First-principles data

When V3IrRh (Cmcm) is calculated with r²SCAN, the density is 10.94 g/cm³, the mean distance to the nearest neighbour is 2.528 Å, the lattice constant a is 4.156 Å, the lattice constant b is 15.76 Å and the lattice constant c is 4.153 Å.

We ran PET-OMAD-S (machine-learned potential) on In2Ga2BAs5 (R3m, no. 160) and found that its volume is 23.0 Å³ per atom.